DFT results

DFT (r2SCAN) predicts that the 119Sn Mössbauer parameters of Ba$_{2}$PtSn$_{3}$ [Fmmm, no. 69] has a mean isomer shift against CaSnO3 or SnO2 of 2.01 mm/s.
r2SCAN+rVV10 predicts that CaLaCuTeSe$_{2}$ [Cmcm, no. 63] has a formation energy of -1.6 eV/atom.
DFT (r2SCAN) gives FeCoRuAl [F$\bar{4}$3m, no. 216] a log moment slope with log volume of 0.63 and a hydrostatic bulk modulus of 205 GPa.
DFT (r2SCAN) predicts that Bi$_{2}$Cu(SeO$_{3}$)$_{4}$ [P2$_{1}$/c, no. 14] has a net magnetic moment of 0.0 μB/atom.